Calculated properties

1. bare a-InGaZnO4 surface, C atom (in C4H10Al; bonded to 2 H, C and Al; C-C 1.53 Å, C-Al 1.97 Å) of reacted AlEt3 (split into C4H10Al (on O) and C2H5 (on Ga)), coverage 0.86 per nm²: r2SCAN ΔSCF on r2SCAN+rVV10 geometries (remark: its lab check passed, but had no case like this; one small patch, and a learned potential made the glass; other products may be lower) EB(C 1s) (adsorbate-free surface E_vac = 0, calibrated to one experimental line) 288.69 eV
2. gaseous dichlorobis(cyclopentadienyl)zirconium (ZrCp2Cl2), C atom (bonded to H, 2 C and Zr; one of 10 alike), isolated molecule: PBEsol ΔSCF on r2SCAN+rVV10 geometries (remark: its lab check passed, but lacked some of these elements) vacuum-referenced C 1s core-level binding energy calibrated against one experimental peak 290.60 eV, C 1s binding energy shift relative to C bonded to 4 H in gas-phase CH4 -0.24 eV
3. (2×2)-O/Ru(0001) (0.25 ML, hcp hollow), C atom (bonded to 3 H, and to 3 Ru of the surface) of intact adsorbed CH3, coverage 0.99 per nm²: PBEsol ΔSCF on r2SCAN+rVV10 geometries BE(C 1s) relative to the Fermi edge with single-line experimental calibration 284.01 eV
4. low-cristobalite SiO2 (101) facet terminated by single silanols at 4.9/nm², C atom (in a molecule with no bond to the surface; bonded to 2 H and 2 C) of intact adsorbed (3-aminopropyl)triethoxysilane, coverage 0.61 per nm²: HSE06 ΔSCF on r2SCAN+rVV10 geometries (remark: its lab check passed, but had no case like this) EB(C 1s) (adsorbate-free surface E_vac = 0, calibrated to one experimental line) 290.67 eV